Calculated properties

| formula | symmetry | case | theory | remark | result |
|---|---|---|---|---|---|
| Ge at the Ir(111)/TiN(111) coincidence interface with Ti-terminated TiN | - | one solute per 1.02 nm² of interface, lattice-matched at 16:13 surface cells with a 13.9° twist, mismatch strain of 0.8% and 0.8% taken up by TiN | DFT-r2SCAN | not checked against measurements; an idealized interface, with no sites tried inside the TiN | lowest segregation energy, referenced to a substitutional site in bulk Ir (negative values favour segregation) -0.24 eV |
| polar dissociation of an isolated PCl2(NiPr2) molecule to PCl(NiPr2)⁺ and Cl⁻ by electron impact | - | - | r2SCAN-D4//ωB97X-D3(BJ) | not checked against measurements | thermodynamic energy threshold E_thr at 0 K 6.28 eV |
| bare wurtzite ZnO(10-10) | - | reaction AlCl3 → AlCl2* + Cl* (dissociative adsorption), simulation box cross-sectional area: 1.34 nm2 | r2SCAN+rVV10 | charges from the smooth valence density | net Bader charge on the gas-derived atoms at the transition state 0.27 e; Σq_Bader over the gas-derived atoms, products adsorbed 0.29 e |
| wurtzite aluminium nitride | P6_3mc | substitutional Ca on the Al site paired with a missing Al atom (Ca_Al–V_Al), total magnetization (μB): 1 for q = +1, 0 for q = 0 | DFT-HSE06 | the same atoms are lower as another defect; the carrier moves to other atoms on the way, and a lower barrier may exist; such barriers missed their lab check, and real ones can be far lower | classical activation energy for hole capture at charge 0, from the CC diagram 0.43 eV; Marcus barrier for hole capture in charge state 0 0.14 eV |
| SiMe3(NHSiMe3) adsorbed on bare TiN(111), ending in Ti | - | undissociated, 0.68 molecules/nm² | vdW-DF2 | the same calculation in r2SCAN+rVV10 missed its lab check; at best metastable, as a reacted form is lower in r2SCAN+rVV10 | E_ads (negative for stable adsorption) -0.46 eV |
| reaction SiH3Cl* → SiH3* + Cl* on Ni-terminated δ-Ni2Si(100) (axes b < a < c) precovered with 5.7 Cl per nm² | - | slab area 1.05 × 10⁻¹⁴ cm² per cell | harmonic transition-state theory on optB88-vdW//rev-vdW-DF2 | the same calculation in rev-vdW-DF2 missed its lab check on clean surfaces' barriers; the barrier may be too high, as the path starts above the reactants' lowest state | log10 of the reverse rate constant in s⁻¹ at 300 °C, per site at unit coverages 8.8; log10 of the unblocked reaction probability per gas-surface encounter at 300 °C (no blocking by the layer) 0.0 |
| Zn/Ge co-substituted wurtzite GaN with cation-site fractions of 16.7% Zn and 16.7% Ge | - | zero external stress, single Ga32Zn8Ge8N48 SQS cell, lowest-lying free (unconstrained) switching path found, 48-f.u. cell | DFT-PBEsol | not checked against measurements | ferroelectric switching energy barrier 101.3 meV per formula unit |
| InMe3 adsorbed on bare anatase TiO2(001) | - | coverage 0.78 per nm², intact | ωB97M-V//r2SCAN+rVV10 | not checked against measurements; partly dissociated, with a bond stretched by over 18%; the real surface's reconstruction is left out; the surface is metastable, as it has a lower form; at best metastable, as a reacted form is lower in r2SCAN+rVV10; a bond of the surface opens | E_ads (negative for stable adsorption) -1.85 eV |
| reaction cyclo[CH2CH2CH2CH2CH2]* → cyclo[CH2CH2CH2CH2CH]* + H* on Al/Cu-terminated η2-CuAl(001) (axes b < c < a) | - | - | RPBE//rev-vdW-DF2 | - | apparent activation barrier, referenced to the gas-phase reactant 1.64 eV |
| Si2Cl6 adsorbed on Si-terminated C54-TiSi2(111) precovered with 3.3 (Cp) per nm² | - | slab area 1.82 × 10⁻¹⁴ cm² per cell | optB88-vdW//rev-vdW-DF2 | the same calculation in rev-vdW-DF2 missed its lab check on clean surfaces | adsorption energy (negative values indicate binding) -0.81 eV |
| OH-terminated α-Al2O3(0001) with 15.3 bridging OH nm⁻² | - | band of the O-H stretch of hydrogen-bonded OH bonded to two Al (the higher in wavenumber of 2 such; one mode per cell) at the reacting site after the step O-H* + (O)2MoF4* → (O)3MoF3* + HF (earlier: MoF6 binds at O-H and loses F as HF, then the grafted group loses F as HF to another O-H), computational cell 1.4 nm² in area | r2SCAN+rVV10 | such values missed their lab check in r2SCAN+rVV10; the product may have lower forms; rough for a hydrogen-bonded group | ν_anh (Morse estimate) 3396 cm⁻¹ |
| clean Mo(110) | - | band of the C-H stretch of CH3 bonded to two Mo and Pt (the 2nd highest in wavenumber of 3 such; one mode per cell) at the reacting site after the step Pt(MeCp)Me3 → Pt(MeCp)Me2* + Me*, computational cell 1.1 nm² in area | rev-vdW-DF2 | such values missed their lab check in r2SCAN+rVV10; other bonds also changed, which the equation doesn't show; the product may have lower forms | band position (harmonic approximation) 2831 cm⁻¹ |
| β-phase Si3N4 (0001) surface with areal densities of 6.0 NH2/nm² and 6.0 NH/nm² | - | band of the C-C stretch of CH2 bonded to C and Si (mixed with the rock of CH3 bonded to C; the higher in wavenumber of 2 such; one mode per cell) at the reacting site after the step N-H* + Si(nPr)(OMe)3 → N-Si(nPr)(OMe)2* + MeOH, computational cell 1.5 nm² in area | DFT-PBEsol | not checked against measurements; the product may have lower forms | I_IR per cell (E ⊥ surface) 2.1 km/mol |
| diffusion of the interstitial F along the Σ5 (210)[001] symmetric tilt grain boundary in fluorite NiSi2 | - | - | DFT-r2SCAN | not checked against measurements; some host atoms leave their sites in the lowest form | migration barrier along [001] 1.33 eV; migration barrier along [1-20] 1.33 eV; excess migration barrier over bulk for the easiest direction 0.35 eV; migration barrier in the easiest direction minus the bulk's, plus the segregation energy -1.78 eV |
| clean monoclinic HfO2(-111) slab | - | C atom (in C2H5; bonded to 2 H and C, and to Hf of the surface) of the adsorbed product of the step GaEt3 → GaEt2* + Et*, at a coverage of 0.76/nm² | PBEsol ΔSCF on r2SCAN+rVV10 geometries | its lab check passed, but had no case like this; the product may have lower forms | C 1s core ionization energy (relative to the vacuum level of the surface with no adsorbate, calibrated using one experimental peak) 287.67 eV |
| cleavage of W(CH3)6* into W(CH2)(CH3)5* + H* on a tetragonal WSi2(112) slab terminated by Si and pre-covered by 3.2 N(CH3)2 per nm² | - | slab area 1.24 × 10⁻¹⁴ cm² per cell | optB88-vdW//rev-vdW-DF2 | the same calculation in rev-vdW-DF2 missed its lab check on clean surfaces' barriers; the clean surface's value is doubtful | transition-state energy relative to that on the clean surface, both referenced to the gas phase 0.54 eV |